With DFT-r2SCAN, we obtain for PuRh3 (space group Pm-3m) a formation energy of 0.03 eV/atom. Experimentally, it has a formation enthalpy of -198 kJ/mol (298 K, Knudsen effusion mass spectrometry).
Calculations on Pt6Ir4AlCo (space group Amm2) with DFT (LDA) (remark: not the ground state; doubtful: it includes the strain energy of another functional's geometry) yield a formation energy of -0.08 eV/atom.
With DFT-r2SCAN, we obtain for Mo2Ga2C (space group P6_3/mmc) a formation energy of -0.17 eV/atom.
With DFT-HSE06, we obtain for Sn5STe4 (space group R-3m) (remark: doubtful: it includes the strain energy of another functional's geometry) a formation energy of -0.26 eV/atom.
Calculations on Rb2SrSn2Se4 (space group C2/m) with TM (remark: doubtful: it includes the strain energy of another functional's geometry) yield a formation energy of -1.12 eV/atom.
Calculations on Ag3TeS3F (space group R3m) with DFT (LDA) (remark: doubtful: it includes the strain energy of another functional's geometry) yield a formation energy of -0.30 eV/atom.
Calculations on ordered HfZr0.5Ti0.5N (space group Amm2) with MACE-MPA-0 (machine-learned potential) yield a formation energy of -1.27 eV/atom.
With DFT-PBEsol, we obtain for ordered Cu2HgSiTe1.5S2.5 (space group Pm) a formation energy of -0.25 eV/atom.
Calculations on La2Pd2SiAs (space group P-6m2) with vdW-DF-cx (remark: doubtful: it includes the strain energy of another functional's geometry) yield a formation energy of -1.07 eV/atom.
Calculations on LaCoNiAs2 (space group I-4m2) with DFT-r2SCAN (remark: doubtful: it includes the strain energy of another functional's geometry) yield a formation energy of -0.83 eV/atom.
Calculations on Zn4SSe3 (space group Cm) with r²SCAN+D4+SOC (remark: doubtful: it includes the strain energy of another functional's geometry) yield a formation energy of -0.88 eV/atom.
Calculations on La2Sc2Bi2P (space group I4/mmm) with DFT-r2SCAN yield a formation energy of -1.17 eV/atom.
With PET-MAD-S 1.6 (machine-learned potential), we obtain for SrCu (space group R-3m) a formation energy of -0.09 eV/atom.
With r²SCAN+rVV10, we obtain for ordered W0.25Mo0.75P1.5Sb0.25As0.25 (space group Cm) (remark: doubtful: it includes the strain energy of another functional's geometry) a formation energy of -0.39 eV/atom.
Calculations on MgHfIr2 (space group P4/mmm) with DFT-PBEsol yield a formation energy of -0.75 eV/atom.
Calculations on ordered Ag2Al0.5Ga0.5 (space group Pmc2_1) with MS-B86bl (remark: doubtful: it includes the strain energy of another functional's geometry) yield a formation energy of -0.09 eV/atom.
Calculations on Ti8GaC4 (space group I4/m) with DFT-r2SCAN yield a formation energy of -0.80 eV/atom.
With DFT-PBEsol, we obtain for NaSiGe5 (space group Cmc21) a formation energy of 0.00 eV/atom.
Calculations on La2ScTiO6 (space group P21/c) with DFT-HSE06 yield a formation energy of -3.55 eV/atom.
With DFT (LDA), we obtain for TlHF2 (space group I4/mcm) (remark: doubtful: it includes the strain energy of another functional's geometry) a formation energy of -1.87 eV/atom.
Calculations on ordered Zn0.6Hg0.4Se0.4Te0.6 (space group Cm) with PET-OMAD-S (machine-learned potential) yield a formation energy of -0.35 eV/atom.
Calculations on Pb3Zn2S2Te3 (space group Cm) with DFT-HSE06 yield a formation energy of -0.47 eV/atom.
Calculations on Co5GeSi4 (space group P4/m) with DFT-r2SCAN yield a formation energy of -0.18 eV/atom.
With DFT-r2SCAN, we obtain for Ti2RuCoSi2 (space group Pmn21) a formation energy of -0.80 eV/atom.
Calculations on Ti3Nb (space group Amm2) with OFR2 (remark: doubtful: it includes the strain energy of another functional's geometry) yield a formation energy of 0.06 eV/atom.
Calculations on ordered Ba0.5Sr0.5PdPb3 (space group Amm2) with rMS-RPBEl (remark: doubtful: it includes the strain energy of another functional's geometry) yield a formation energy of -0.47 eV/atom.
Calculations on Sc3URe8 (space group P3m1) with DFT (LDA) (remark: doubtful: it includes the strain energy of another functional's geometry) yield a formation energy of -0.17 eV/atom.
With rev-vdW-DF2, we obtain for a freestanding sheet of ordered InTe0.5Se0.5 (space group P-3m1) (1 layer) a formation energy of -0.32 eV/atom.
With WC, we obtain for ordered Rb0.5Li0.5Br (space group P4/nmm) (remark: doubtful: it includes the strain energy of another functional's geometry) a formation energy of -1.75 eV/atom.
With DFT-r2SCAN, we obtain for ordered Sr0.5Ca0.5Ni2F6 (space group C2/m) a formation energy of -2.91 eV/atom.
Calculations on Ti2Ru4Ni2Al3Si (space group I4mm) with DFT-r2SCAN yield a formation energy of -0.73 eV/atom.
Calculations on HfTiN (space group C2/m) with SevenNet-l3i5 (machine-learned potential) yield a formation energy of -1.26 eV/atom.